compound; space group; system; method; remark; surface energy σ [J m-2]
La2CoMnO6; R-3; (11-20) surface, 5.5 Å film; r2SCAN; -; 1.08
ZrNbAlC; P-6m2; (11-20) surface, 4.8 Å film; LDA; doubtful: it includes the strain energy of another functional's geometry; 2.60
CuGaN₂Ti₄; P6̄m2, hexagonal; (112̄0) slab, slab thickness = 7.4 Å; HSE06; doubtful: it includes the strain energy of another functional's geometry; 2.18
InGaNAs; P3m1; (11-20) surface, 7.5 Å film; WC; doubtful: it includes the strain energy of another functional's geometry; 0.61
tetragonal zircon BiVO4; I41/amd; (100) surface, 7.3 Å film; r2SCAN; -; 0.35
AuPdSn; I4mm, tetragonal; (110) slab, slab thickness = 10.0 Å; PBEsol; -; 0.64
C14 Cr₂Ti; -; (101̄0) slab, slab thickness = 8.4 Å; r2SCAN+rVV10; -; 3.32
Rh₃Y₂Zr; P3̄m1, trigonal; (101̄0) slab, slab thickness = 12.2 Å; HSE06; doubtful: it includes the strain energy of another functional's geometry; 1.32
Mn₅Nb₄Zr; P4/mmm, tetragonal; (101) slab, slab thickness = 6.0 Å; r2SCAN; doubtful: it includes the strain energy of another functional's geometry; 2.22
AgLuTe₂; P4̄2₁m, tetragonal; (101) slab, slab thickness = 7.7 Å; AM05; doubtful: it includes the strain energy of another functional's geometry; 0.45
Mo₆Ta; R3̄m, rhombohedral; (101̄1) slab, slab thickness = 7.6 Å; r2SCAN; -; 3.34
PdTa₅; P4/mmm, tetragonal; (110) slab, slab thickness = 9.3 Å; r2SCAN; -; 2.51
americium phosphide (AmP); Fm3̄m, cubic; (001) slab, slab thickness = 8.4 Å; r2SCAN; -; 0.81
Br₆Tl₂W; I4/m, tetragonal; (101) slab, slab thickness = 5.9 Å; PET-OMAD-S (machine-learned potential); -; 0.06
AgTaO3; P4/mbm; (100) surface, 5.5 Å film; LDA; doubtful: it includes the strain energy of another functional's geometry; 1.16
GeNiZr; P6₃mc, hexagonal; (101̄0) slab, slab thickness = 14.1 Å; HSEsol; doubtful: it includes the strain energy of another functional's geometry; 2.58